First-principles data

Calculations on BaNpF6 in Fm-3m with r²SCAN yield a Np magnetic moment of 2.58 μB. Calculations on Rh2Cu in C2/m, #12 with r²SCAN yield a Cu magnetic moment of 0.09 μB. Calculations on ScTiSi in P-62m with r²SCAN yield a Sc magnetic moment of 0.19 μB and a Ti magnetic moment of 0.48 μB. Calculations on Cs2LiMnCl6 in C2/m, #12 with r2SCAN+U+rVV10 yield a Mn magnetic moment of 3.77 μB. With r2SCAN+U, we obtain for Mg14ZnCrO16 in Pmmm, #47 a Cr magnetic moment of 3.16 μB. With r2SCAN+U, we obtain for CsPuVI6 in P312, #149 a Pu magnetic moment of 4.94 μB, a V magnetic moment of 2.72 μB and an I magnetic moment of -0.03 μB. With r²SCAN, we obtain for Ca4Mn3RuSi4 in P-4m2, #115 a Ru magnetic moment of -0.25 μB. With r²SCAN, we obtain for Fe4NiPt in Pmmm a Ni magnetic moment of 0.90 μB and a Pt magnetic moment of 0.43 μB.